First-principles data

Compound	Symmetry	Method	Hill-averaged shear modulus G_H [GPa]	E_VRH [GPa]	Hill-averaged Poisson ratio	Longitudinal sound speed in the polycrystalline material [km s⁻¹]	S-wave velocity of the polycrystalline material [km s⁻¹]	θ_D^el [K]
Lu3ScSe3O4	Amm2	SevenNet-l3i5 (machine-learned potential)	38.69	100.4	0.298	4.138	2.220	288.5